First-principles data

Compound	Space group	System	Functional	Density of states within about 0.4 eV of the Fermi level [states/eV per atom]
Lu4Sb2BiAs	R-3m	R-3m ordered phase, 40% dissimilar pairs	N12	0.191
Ti3TaMn4	Pmmm	-	AM05	1.102
Ga2B5N6P	R3m	-	GGA-PBEsol	0.049
Ti3TaCo4Al4	Pmm2	-	GGA-PBEsol	1.006